Calculated properties

With r²SCAN, we obtain for NaAuF$_4$ (sodium tetrafluoroaurate(III)) [I4/mcm] a m* of holes parallel to the (001) plane of 2.9 m_0 and an effective mass of holes in the c direction of 2.9 m_0.